Task: estimate the DFT-HSE06 result for intermetallic TiPt₂Al (P4/mmm, tetragonal).
Answer: calculated E_gap 0.0 eV

Task: estimate the vdW-DF3-opt1 result for the rubidium thallium arsenide Rb₂TlAs (Amm2, orthorhombic).
Answer: calculated E_gap 0.3 eV

Task: estimate the HSEsol result for an isolated sheet of W₂SnTeS₃Se₂.
Answer: calculated E_gap 0.0 eV

Q: What does HISS give for the (110) surface of CdHgTe2 (I-42d) (11.5 Å film)?
A: The calculated E_gap is 1.8 eV.

Task: estimate the DFT-PBEsol result for BeZnGe₂As₄ (I4̄, tetragonal).
Answer: calculated E_gap 0.5 eV

Q: What does DFT-HSE06 give for the (11-20) surface of Zr2C (R-3m) (6.6 Å film)?
A: The calculated E_gap is 0.0 eV.

Q: What does r2SCAN+SOC give for the (110) surface of LiNbIrAl (F-43m) (8.6 Å film)?
A: The calculated E_gap is 0.0 eV.

Q: What does r2SCAN+D3(BJ)-ATM give for intermetallic BaRh₂In (P6₃/mmc, hexagonal)?
A: The calculated E_gap is 0.0 eV.

Task: estimate the DFT-r2SCAN result for rocksalt AlAs.
Answer: calculated E_gap 0.0 eV
When AlAs (zincblende, F-43m) is measured, the band gap is 2.13 eV (300 K).

Q: What does DFT-PBEsol give for Pt6Ga8Ge (R-3)?
A: The calculated E_gap is 0.0 eV.

Task: estimate the BLYP result for the (101) surface of MgV2Ir3 (P4/mmm) (8.2 Å film).
Answer: calculated E_gap 0.0 eV

Task: estimate the mBEEF result for NiCu6Zn (P4/mmm).
Answer: calculated E_gap 0.0 eV

Task: estimate the DFT-HSE06 result for the (10-11) surface of SrMg2As2 (P-3m1) (10.1 Å film).
Answer: calculated E_gap 2.1 eV

Task: estimate the EV93 result for a (112̄0)-oriented intermetallic Ag₅Cu₃ surface (R3m, rhombohedral) (slab thickness = 5.6 Å).
Answer: calculated E_gap 0.0 eV

Task: estimate the HSEsol result for the bismuth antimonide Bi₇Sb (R3m, rhombohedral).
Answer: calculated E_gap 0.0 eV

Q: What does DFT-HSE06 give for a (100)-oriented intermetallic ScPdAuAg surface (I4̄m2, tetragonal) (slab thickness = 6.0 Å)?
A: The calculated E_gap is 0.0 eV.